C₂₀H₁₄O₂ (P1̄) by r²SCAN => electronic band gap at the r2SCAN level without SOC 2.69 eV
Ag₃Se₄TlZr (P4̄3m) by r²SCAN => electronic band gap at the r2SCAN level without SOC 2.02 eV
C₁₁H₁₂F₂N₄O₃ (P2₁) by r²SCAN => electronic band gap at the r2SCAN level without SOC 3.54 eV
Ca₃Ce₂P₆Zr (C2/m) by r²SCAN => electronic band gap at the r2SCAN level without SOC 0.61 eV
C₁₅H₁₆O₄ (P2₁) by r²SCAN => electronic band gap at the r2SCAN level without SOC 3.37 eV
C₁₁H₉NO₄ (P2₁) by r²SCAN => electronic band gap at the r2SCAN level without SOC 3.10 eV
rubidium hexatitanate (Rb₂Ti₆O₁₃) (C2/m) by r²SCAN => electronic band gap at the r2SCAN level without SOC 3.15 eV
C₁₂H₁₅BrN₂O₂ (P2₁/m) by r²SCAN => electronic band gap at the r2SCAN level without SOC 3.29 eV